First-principles data

hexagonal Ga2S3 (No. 169), Na substituting for Ga (Na_Ga) (site 2 of 2), 1-in-12 replacement / r2SCAN / substitution energy 0.6 eV
Y3GeTe2 (C2/m), P substituting for Te (site 1 of 3), 1 in 12 / PET-OMat-S (machine-learned potential) / substitution energy -0.6 eV
SrAg2Te2 (I4/mmm), As substituting for Te, 1 in 18 / PET-OMAD-S (machine-learned potential) / substitution energy 0.7 eV
vanadium selenide (VSe) (No. 63), Mo substituting for vanadium (Mo_V), 1-in-16 replacement / WC (remark: doubtful: it includes the strain energy of another functional's geometry) / substitution energy 1.8 eV